NdBiO$_{2}$Te (P2$_{1}$/m); DFT-HSE06; calculated band gap E$_{g}$: 2.05 eV
WSnS$_{4}$ (Cm), fixed WSnSe$_{4}$ cell; HSE12+SOC; calculated band gap E$_{g}$: 0.00 eV
reidite (zirconium silicate), at p = 4 GPa; GLLB-SC; calculated band gap E$_{g}$: 7.55 eV [expt.: ZrSiO4 (body-centred tetragonal, I41/amd) at ambient pressure: band gap 6.5 eV (approximate experimental value)]
C$_{2}$Cl$_{4}$N$_{3}$P (Cmcm); HSE06+D3(BJ); calculated band gap E$_{g}$: 4.85 eV
HfTa$_{2}$Se$_{4}$ (C2/m); WC; calculated band gap E$_{g}$: 0.00 eV
V$_{2}$CrMn$_{3}$ (R$\bar{3}$m); HSE12s; calculated band gap E$_{g}$: 0.00 eV
phosphorus trifluoride (Ama2), -1.5% isotropic strain within the (100) plane; LC-ωPBE; calculated band gap E$_{g}$: 13.09 eV
Zr$_{2}$PdAg$_{3}$Al$_{2}$ (P3m1); DFT-HSE06; calculated band gap E$_{g}$: 0.00 eV
Cs$_{3}$Rb$_{2}$CuSbP (R3m); LC-ωPBE; calculated band gap E$_{g}$: 5.97 eV
C20H10N2 (P-1), at 6 GPa; PBEsol+D3; calculated band gap E$_{g}$: 0.36 eV
B4N2PBi (Cm); TM; calculated band gap E$_{g}$: 0.00 eV
Hf$_{3}$Ru$_{2}$Ni (I4/mmm), ordered, space group I4/mmm, 56% unlike pairs; HSEsol; calculated band gap E$_{g}$: 0.00 eV
Hf5Mn4Cu (P4/mmm), +2.4% uniaxial strain along [110], other dimensions held; SOGGA; calculated band gap E$_{g}$: 0.00 eV
normal spinel magnesium aluminate, -0.75% [111] uniaxial strain; DFT-r2SCAN; calculated band gap E$_{g}$: 6.23 eV
CsVN2 (Fd-3m); DFT-HSE06; calculated band gap E$_{g}$: 1.26 eV
CsCu$_{2}$P (I4$_{1}$/amd), at p = 2 GPa; GLLB-SC; calculated band gap E$_{g}$: 2.45 eV